When the reaction O-H* + Hf(NMe2)4 → O-Hf(NMe2)3* + HNMe2 (first ligand exchange) on hydroxylated m-ZrO2(-111) (4.5 bridging OH nm⁻²) (1.33 nm² surface cell) is calculated with RPBE//r2SCAN+rVV10 (remark: not checked against measurements), the adsorption energy before reaction (negative if bound) is 0.82 eV, the reaction energy (from the separated reactants to the separated products) is -0.33 eV, the reaction energy (from the separated reactants to the separated products, at the best site found) is -0.85 eV, the reaction energy (from the separated reactants to the adsorbed products, before desorption) is 0.37 eV and the desorption energy of the gaseous product is -0.70 eV.

When the etch step (*Ge)GeCl3 + Cl(g) → *Ge• + GeCl4(g) (Cl• breaking the last Ge-Ge back bond; once the site has reacted with 2 Cl2) on Si0.5Ge0.5(100)-(2×1), with one Cl on each dimer atom (at a site where one Ge atom starts bonded to Cl at 2.17, Cl at 2.17, Cl at 2.18, Ge at 2.57 Å, 1.22 nm² cell) is calculated with r2SCAN+rVV10 (remark: not checked against measurements; includes the strain of a crowded layer; one random arrangement of the alloy; without the halogen atom's spin-orbit coupling), the adsorption energy before reaction (negative if bound) is -0.37 eV, the reaction energy (from the separated reactants to the separated products) is -3.31 eV and the reaction energy (from the separated reactants to the adsorbed products, before desorption) is -3.66 eV.

When the reaction N-H* + AlMe2(OiPr) → N-AlMe2* + iPrOH (first ligand exchange) on β-Si3N4(0001) terminated with 6.0 NH2 and 6.0 NH groups per nm² (1.50 nm² supercell) is calculated with HSE06-D3(BJ)//r2SCAN+rVV10 (remark: not checked against measurements), the adsorption energy before reaction (negative if bound) is -1.89 eV, the reaction energy (from the separated reactants to the separated products) is 0.08 eV, the reaction energy (from the separated reactants to the separated products, at the best site found) is -0.35 eV, the reaction energy (from the separated reactants to the adsorbed products, before desorption) is -1.11 eV and the desorption energy of the gaseous product is 1.19 eV.

We ran HSE06-D3(BJ)//r2SCAN+rVV10 with a ωB97M-V cluster correction on the etch step (*O)3GeF + H2O(g) → (*O)2GeF(OH) + *OH (H2O breaking the Ge-O back bond; Ge in place of the reacting Si atom) on α-cristobalite SiO2(101) with 4.9 single silanols per nm² (1.63 nm² cell) (remark: not checked against measurements) and found that its adsorption energy before reaction (negative if bound) is -0.67 eV and its reaction energy (from the separated reactants to the product) is 0.00 eV.